With PBEsol with the coupling to phonons, we obtain for cubic PdSe2 a Sommerfeld coefficient γ of 8.04 mJ/(mol K²).